Simulation summary

| Crystal | Space group | Case | Theory | Volume per atom [Å³ per atom] |
|---|---|---|---|---|
| Zr4MoHfN6 | Pm, no. 6 | +1.2% [001] uniaxial strain | HSE06 | 11.6 |
| Pt2SnHfS8 | P2/m, no. 10 | ε_biax = -2% in the (001) plane | r2SCAN+rVV10 | 20.5 |
| PbHg3SSe3 | P3m1 | -1.5% biaxial strain in the (0001) plane | HSE06 | 30.4 |
| SnAs2Se2Te2 | I-4m2, no. 119 | - | PBEsol | 26.2 |